Simulation summary

formula & symmetry & case & method & remark & result & experiment \\
\hline
CaV$_{3}$O$_{5}$ & P2$_{1}$/m & - & r²SCAN+U & - & net magnetic moment 0.00 μB/atom & - \\
CuZn$_{2}$GaTe$_{4}$ & I-42m & vanadium-on-gallium substitution & r²SCAN, against HSE06's band edges & - & defect's acceptor level, above the valence-band top 1.25 eV; defect's deepest level, from the nearer band edge 0.44 eV & - \\
ScVB$_{4}$(10-12) surface & P6/mmm & - & PBEsol & - & work function 4.23 eV & - \\
LaNi$_{2}$PtB(121) surface & Imma & spin-paired calculation & r2SCAN & - & work function 3.81 eV & - \\
BaMg2S3 & C2/m & - & r²SCAN+rVV10 & - & net magnetic moment 0.00 μB/atom & - \\
Mg$_{2}$Zr$_{3}$TiC$_{2}$ & P3m1 & - & r2SCAN & the magnetic order is undecided & largest atomic moment 0.04 μB; magnetisation 0.03 T; size of the spin polarisation at Fermi level 18 % & - \\
ZnSe & Fm-3m & (311) surface & r2SCAN & perhaps lowered by a distortion & surface energy 0.21 J/m2 & ZnSe (F-43m): surface energy 0.6 J/m² ((110) face, fracture energy, fracture experiments) \\
Ti₄AlBi₂ & I4/mcm & - & PBEsol & - & density 7.76 g/cm³; energy above competing phases 27 meV/atom; states at Fermi level 1.42 per eV per atom & - \\